Calculated properties

Formula & Symmetry & System & Theory & E_vac − EF [eV] \\
\hline
C1 Co3 Sc1 & Pm-3m & (110) surface & r2SCAN meta-GGA & 3.96 \\
Ca1 Pr2 Sn2 & P4/mbm & (221) surface & r2SCAN meta-GGA & 3.39 \\
Co1 Tc2 & Cmcm & (131) surface & r2SCAN meta-GGA & 4.91 \\
Ca2 Ge2 Pb1 & P4/mbm & (201) surface & r2SCAN meta-GGA & 3.59 \\
Pd3 S2 & R32 & (10-14) surface & r2SCAN meta-GGA & 5.37 \\
La1 Mg4 Ni1 & Pmma & (211) surface, nonmagnetic calculation & r2SCAN meta-GGA & 3.46 \\
Hf1 N5 Sc5 & C2/m & (101) surface & r2SCAN meta-GGA & 2.33 \\
Ag1 Ge2 Sr1 & Pnma & (001) surface & r2SCAN meta-GGA & 3.54 \\
Fe3GaSi2 & P6/mmm & (10-10) surface & r2SCAN meta-GGA & 4.44 \\
cubic Laves phase YCo2 & Fd-3m & (100) surface & r2SCAN meta-GGA & 3.09 \\
L10 MnPd & P4/mmm & (110) surface & r2SCAN meta-GGA & 4.11 \\
LuCo3Be2 & P6/mmm & (20-21) surface & DFT (PBEsol) & 4.15 \\